Calculated properties

the surface reaction CH₃OH_ads → CH₃O_ads + H_ads on Rh(211) with 2.8 × 10¹⁴ cm⁻² of preadsorbed CH₂CHCH₂ (A = 1.07 nm²) was studied in harmonic transition-state theory on optB88-vdW//rev-vdW-DF2 (remark: the same calculation in rev-vdW-DF2 missed its lab check on clean surfaces' barriers), where its log10 k_fwd (s⁻¹) at 200 °C equals 6.7, its log10 k_fwd (s⁻¹) at 300 °C equals 7.8, its log10 k_fwd (s⁻¹) at 400 °C equals 8.5 and its log₁₀(k_−1/s⁻¹), reverse step, per site with θ = 1 for each reacting adsorbate, T = 300 °C equals 5.0.

the third transition state in the aqueous oxidation of the Ga-P bond of Ga(OH)2(H2O)-PH2 (a cluster model of GaP) by H2O2 (3 further explicit waters, etchant at 1 mol/L, multistep oxidation; at this point: P-O forms, Ga-P breaks, O-O breaks and H transfer) was studied in ωB97M-V/SMD//B3LYP-D4 (remark: probably too high, as this functional overestimates saddles with a long O-O bond), where its WBI of the Ga–P bond to the leaving group equals 0.22, its IAO-derived charge of the gallium center equals 1.31 e and its q_IAO(leaving P) equals 0.37 e.